- Sr2PdLiAs2 (space group Pmmn, No. 59): DFT-LDA density of states within about 0.4 eV of the Fermi energy 0.363 states/eV per atom
- Hf2ZrNbS8 (space group P3m1, No. 156), +1.6% uniaxial deformation along [1-100]: rev-vdW-DF2 density of states within about 0.4 eV of the Fermi energy 0.242 states/eV per atom, strain energy per atom 2.200 meV per atom, uniaxial stress σ (positive in tension) 2.116 GPa
- Mo2WPt6Cu3 (space group Cmmm, No. 65), +2% (001) biaxial strain: MS0 density of states within about 0.4 eV of the Fermi energy 0.525 states/eV per atom
- ZrSnTe10 (space group Amm2, No. 38), under 4 GPa pressure: DFT-LDA density of states within about 0.4 eV of the Fermi energy 0.402 states/eV per atom
- MnAl3 (space group P4_2/mnm, No. 136), +0.8% (001) biaxial strain: MN15-L density of states within about 0.4 eV of the Fermi energy 0.491 states/eV per atom, spin polarization P close to the Fermi level -44.30 %, maximum local spin moment 2.449 μB
- Cd4Ag4Bi3Sb (space group I4mm, No. 107): rMS-RPBEl density of states within about 0.4 eV of the Fermi energy 0.330 states/eV per atom
- ScTi3N4 (space group P6_3/mmc, No. 194), in the YTi3N4 lattice: GGA-PBEsol density of states within about 0.4 eV of the Fermi energy 0.394 states/eV per atom, Hill shear modulus 154.6 GPa, Young's modulus E in the Hill approximation 372.6 GPa, elastic stiffness c11 427.9 GPa, elastic stiffness c12 104.4 GPa, elastic stiffness c13 97.57 GPa
- Fe3Zn (space group R-3m, No. 166), FM state: optB86b-vdW density of states within about 0.4 eV of the Fermi energy 1.072 states/eV per atom, spin polarization P close to the Fermi level -42.50 %, maximum local spin moment 2.522 μB